Formula, Space group, Case, Theory, Remark, ¹⁷⁷Hf isotropic hyperfine parameter a_iso [MHz], Dipolar ¹⁷⁷Hf hyperfine coupling constant T (A∥ = a_iso + 2T) [MHz]
m-HfO₂, -, "Y_Hf-F_O pair, charge -1, spin 1/2, on the O site with 3 Hf at a mean 2.08 Å, about C1 symmetry, nucleus: Hf with 6 O at 2.07 to 2.27 Å and 1 F at 2.16 Å, with the most spin", DD-PBE0 on HSE06 geometries, "hardly checked against measurements for such a metal; the orbital term is left out, and may be large; the isotropic part lacks core polarization", -8.12, 7.53
HfZrO₄, No. 7, "Hᵢ-Sc_Hf pair, polar orthorhombic phase, Hf and Zr in alternate (001) planes, charge -1, spin 1/2, about C1 symmetry, nucleus: Hf with 7 O at 2.04 to 2.28 Å and 1 H at 2.42 Å, 3.36 Å from the atom with the most spin", PBEsol on HSE06 geometries, hardly checked against measurements for such a metal; this charge is never the stable one; the isotropic part lacks core polarization, -6.20, 1.59